DFT results

| formula | space group | system | theory | remark | formation energy at the VBM for charge state +2 [eV] | formation energy at the VBM for charge state +1 [eV] | formation energy at the VBM for charge state 0 [eV] | formation energy at the VBM for charge state -1 [eV] | formation energy at the VBM for charge state -2 [eV] | formation energy at the VBM for charge state -3 [eV] |
|---|---|---|---|---|---|---|---|---|---|---|
| Dy2O3 | Ia-3 | interstitial Pt, in the growth that favours it most, with chemical potentials relative to the elements of 0 eV for Pt | r²SCAN with HSE06 band edges | a lower state may be missing; the guest's 4f shell is frozen; not checked against measurements | -0.98 | 1.71 | 3.78 | 8.19 | 11.42 | 16.92 |